With DFT (PBEsol), we obtain for the (010) surface of Co5CuAl6 (Cmmm) (12.1 Å film) a density of states within about 0.2 eV of the Fermi energy of 0.544 states/eV per atom and a largest local magnetic moment (spin contribution) of 0.000 Bohr magnetons.
With BLYP, we obtain for the (11$\bar{2}$0) facet of FeCo$_2$Ni (No. 160) (t$_{film}$ = 3.7 Å) a total magnetic moment per atom of 1.78 μB/atom.
Calculations on the (001) facet of Pd$_4$P (No. 88) (t$_{film}$ = 5.6 Å) with mBEEF yield a calculated energy band gap of 0.00 eV.
With HSE12s, we obtain for a (100) film of TiWCu (about 8 Å thick (on the ordered crystal's own axes), with Ni for the outermost Cu) a workfunction of 3.82 eV.
With DFT (PBEsol), we obtain for NaPdO$_6$I (No. 149) a calculated widest DOS gap near the Fermi level E$_F$ of 1.664 eV and a calculated E$_{gap}$ (HOMO-LUMO) of 1.664 eV.
With OFR2, we obtain for TaRu$_3$Ge$_2$ (No. 123) a calculated energy band gap of 0.00 eV.
With r2SCAN+SOC, we obtain for the (11$\bar{2}$0) facet of ZrNbW$_2$N$_4$ (No. 187) (t$_{film}$ = 5.9 Å) (remark: doubtful: it includes the strain energy of another functional's geometry) a surface energy per unit area of 2.09 J/m^2.
Calculations on Mg$_2$Ga$_2$S$_5$ (No. 164) with DFT-LDA yield a calculated energy band gap of 1.21 eV.
With DFT (PBEsol), we obtain for the (100) facet of BeZn$_3$S$_4$ (No. 121) (t$_{film}$ = 5.2 Å) a CBM depth below vacuum of 5.18 eV.
Calculations on the (11-20) surface of Ti2CSb (R-3m) (6.4 Å film) with rev-vdW-DF2 (remark: doubtful: it includes the strain energy of another functional's geometry) yield a surface energy per unit area of 1.81 J/m^2.
In experiments on Ga0.75Al0.25N (alloy, amorphous), the optical gap is 4.1 eV (film, from transmission cutoff near 300 nm, UV-visible transmission). With hybrid DFT (HSE06), we obtain for a tin-on-aluminum substitution in ordered Ga$_{0.75}$Al$_{0.25}$N (No. 42) (substitution level 1/4) a calculated widest DOS gap near the Fermi level E$_F$ of 2.847 eV and a calculated E$_{gap}$ (HOMO-LUMO) of 0.000 eV.
With hybrid DFT (HSE06), we obtain for the (11-20) surface of Ti3VC2P2 (P3m1) (7.8 Å film) a workfunction of 4.20 eV.